Formula  Symmetry  Method  Total magnetic moment per atom [μB/atom]
Al2CoRu2  I4/mmm, #139  DFT (r2SCAN)  0.63
DyCd  Pm-3m  LDA+U  2.40
NiPt2Fe4  I4mm, #107  DFT (r2SCAN)  1.76
FeBa2O2F2  I4/mmm, #139  DFT-PBEsol  0.48